When the aqueous cleavage of the Si-Ge bond of SiH(GeH3)F-GeH3 (a cluster model of SiGe) by water (3 further explicit waters, in pure water, associative path) is calculated with LC-ωPBE-D3(BJ)/SMD//B3LYP-D4 (remark: this method missed its lab check; the change with temperature is unreliable; ωB97M-V's barriers for Ge and SiGe are far above those from measured etch rates), the common logarithm of the transition-state theory (TST) rate per bond per second in pure water at 80 °C is -1.5 and the common logarithm of the transition-state theory (TST) rate per bond per second in pure water at 160 °C is -0.3.

We ran PBE0-D3(BJ)/SMD//B3LYP-D4 on F⁻ attack on a GeH₂(OH)-SiH₃ cluster representing SiGe with Ge–Si bond rupture in aqueous medium (3 additional explicit water molecules, 1 M etchant, associative mechanism) (remark: this method missed its lab check; the change with temperature is unreliable; ωB97M-V's barriers for Ge and SiGe are far above those from measured etch rates) and found that its per-bond log10 TST rate (rate in s⁻¹) for 1 M etchant at T = 80 °C is -9.0.